DFT results

compound & symmetry & system & functional & remark & result & expt. \\
\hline
hafnium(III) nitride(11$\bar{2}$0) slab & P6$_3$/mmc & film 9.4 angstroms in thickness & PBEsol & - & density of states at the Fermi level 0.652 states/eV per atom & - \\
Se4 Sn1 Ti1 & P2/m & two-dimensional (2D) nanosheet, 2 layers thick & r2SCAN+SOC & doubtful & density of states at the Fermi level 0.214 states/eV per atom & - \\
W2Re & Fmmm & (001) surface, 13.2 Å film & LDA & - & density of states at the Fermi level 0.914 states/eV per atom & - \\
CoB & Pnma & (001) surface, 3.9 Å film & PBEsol & doubtful & density of states at the Fermi level 0.918 states/eV per atom & - \\
ScNbC2 & R-3m & (11-20) surface, 8.0 Å film & PBE & doubtful & density of states at the Fermi level 0.388 states/eV per atom & - \\
YInN2 & P4/mmm & (110) surface, 9.5 Å film & PBE & doubtful: the k-mesh, or the interpolation on it, may be too coarse & density of states at the Fermi level 0.046 states/eV per atom & - \\
TiSi2 & Immm & - & RPBE & - & density of states at the Fermi level 0.463 states/eV per atom; average electron speed at the Fermi level 6.117 10⁵ m/s & - \\
Au4 Lu1 Zr1(1 0 0) slab & C2/m & film 13.3 angstroms in thickness & PBE & - & density of states at the Fermi level 0.580 states/eV per atom & - \\
tantalum(IV) selenide & P6$_3$/mmc & two-dimensional (2D) nanosheet, 1-layer & r2SCAN+D3(BJ)-ATM+SOC & - & density of states at the Fermi level 0.742 states/eV per atom & - \\
Pd1 Se6 Ta2 & C2/m & - & PBE & - & density of states at the Fermi level 0.188 states/eV per atom & - \\
CsCl-type MgSc(1 1 0) slab & - & film 7.6 angstroms in thickness & WC & - & density of states at the Fermi level 1.388 states/eV per atom & - \\
CdI2-type platinum(IV) selenide & - & two-dimensional (2D) nanosheet, 3 layers thick & r²SCAN & - & density of states at the Fermi level 0.106 states/eV per atom & - \\
Se1 Te1 V1 & P$\bar{3}$m1 & two-dimensional (2D) nanosheet, 2 layers thick & LDA & - & density of states at the Fermi level 0.744 states/eV per atom; spin polarization near the Fermi level 10.73 %; maximum atom-resolved spin moment 0.540 Bohr magnetons & - \\
Ru2 Sc1 Ta1(1 1 0) slab & Fm$\bar{3}$m & film 4.4 angstroms in thickness & PBEsol & doubtful & density of states at the Fermi level 0.502 states/eV per atom & - \\
Ni2AlAs & Pmn21 & - & r²SCAN & - & density of states at the Fermi level 0.327 states/eV per atom & - \\
Mn3 Pt1(0001) slab & P6$_3$/mmc & film 7.9 angstroms in thickness & r²SCAN & doubtful & density of states at the Fermi level 0.579 states/eV per atom & - \\
ordered Sn$_{0.25}$Si$_{0.25}$Ge$_{0.5}$ & P3m1 & - & PBE & - & density of states at the Fermi level 0.039 states/eV per atom & - \\
TaS2 & R-3m & sheet, 1 layer & PBE+D3(BJ) & - & density of states at the Fermi level 0.478 states/eV per atom & - \\
Mo1 Ta1(1 0 0) slab & Cmmm & film 6.5 angstroms in thickness & r²SCAN & - & density of states at the Fermi level 1.475 states/eV per atom & - \\
B2 CoFe & Pm$\bar{3}$m & - & r²SCAN & - & density of states at the Fermi level 0.324 states/eV per atom; average electron speed at the Fermi level 6.366 10⁵ m/s; spin polarization near the Fermi level -12.17 %; maximum atom-resolved spin moment 3.112 Bohr magnetons & ordered moment = 2.9 μB (for Fe, ordered alloy, neutron diffraction and magnetometer) \\
C2 Nb1 Si1 & - & (11$\bar{2}$0) slab, ca. 8 Å thick, outermost niobium exchanged for tungsten & r²SCAN & - & density of states at the Fermi level 0.384 states/eV per atom & - \\
Ge1 Si1 W1 & - & (110) slab, with a thickness of about 14 Å & PBEsol & - & density of states at the Fermi level 0.613 states/eV per atom & - \\
Ag1 Ti3(1 1 1) slab & Pm$\bar{3}$m & film 11.7 angstroms in thickness & PBE & - & density of states at the Fermi level 1.951 states/eV per atom & - \\
Mo1 Ti1(0 1 0) slab & Cmmm & film 11.7 angstroms in thickness & PBE+D2 & - & density of states at the Fermi level 1.169 states/eV per atom & - \\